First-principles data

Hf4CP in I4_1md, tetragonal / GGA-PBEsol (remark: without LO-TO splitting) / top zone-centre optical mode 621 cm^-1
TaPtTe4 in P2/m, monoclinic / r²SCAN+D3(BJ) / mean bond length between the Te site and its 3 nearest neighbours 2.752 angstrom
Mo2Re2S5TeSe2 in Pm, monoclinic, uniaxial strain ∥ [100]: +1.5% / DFT-LDA / D(E) averaged from about 0.4 eV below to about 0.4 eV above EF 0.441 states/eV per atom
C6H8B2O4 in P-1, triclinic, biaxially strained by +2.4% in the (010) plane, cell otherwise fixed / rVV10 / computed Eg 3.24 eV
Co2Pt2Cu3 in I4mm, tetragonal / HSE (remark: doubtful: it includes the strain energy of another functional's geometry) / ΔHf -0.19 eV per atom
Ta4V3CrFe4 in P2/m, monoclinic / HSE / ΔHf 0.33 eV per atom
Ni2Cu4Al7Sn in Pm, monoclinic / MACE-MPA-0 (machine-learned potential) / bulk elastic modulus 100 GPa
FeMn in Pm-3m, cubic / revTPSS (remark: doubtful: it includes the strain energy of another functional's geometry) / E − E(Pmma) 111.5 meV per atom
Hf4ZrSe8Te2 in P3m1, trigonal, at 2 gigapascals / rev-vdW-DF2 / D(E) averaged from about 0.4 eV below to about 0.4 eV above EF 0.204 states/eV per atom
GaAlSe3 in Cmc2_1, orthorhombic, +2% [001] uniaxial strain, lateral dimensions fixed / rev-vdW-DF2 / directionally averaged hole effective mass (harmonic mean) 0.664 m_0 / strain energy 3.257 meV per atom / uniaxial tensile stress (negative in compression) 2.266 GPa
Ba2SrIrSe6 in Fm-3m / PET-OMat-S (machine-learned potential) / ΔHf -1.01 eV per atom
ordered Sn1.25Si0.75Pb in P3m1, trigonal, biaxially strained by +3% in the (11-20) plane, cell otherwise fixed / PET-OMat-S (machine-learned potential) / strain energy 15.31 meV per atom / average in-plane stress (tensile positive) 2.209 GPa